{"compound": "tetragonal Cu1 Ta1 Ti1", "space_group": "P4/nmm", "method": "PBEsol", "electronic DOS in a window of about ±0.2 eV centered on the Fermi energy [states/eV per atom]": 0.867}
{"compound": "monoclinic C3 Cr2 Y2", "space_group": "C2/m", "method": "LDA", "electronic DOS in a window of about ±0.2 eV centered on the Fermi energy [states/eV per atom]": 0.674}
{"compound": "cubic Cd1 Pd3", "space_group": "Pm-3m", "method": "HSE06", "electronic DOS in a window of about ±0.2 eV centered on the Fermi energy [states/eV per atom]": 0.628, "mean carrier speed at the Fermi energy [10⁵ m/s]": 5.891}
{"compound": "LaAuSbBi", "space_group": "Pmm2", "system": "-3% uniaxial strain along [001]", "method": "PBEsol", "electronic DOS in a window of about ±0.2 eV centered on the Fermi energy [states/eV per atom]": 0.374, "strain-induced change in total energy [meV per atom]": 3.719, "uniaxial tensile stress (negative in compression) [GPa]": -1.465}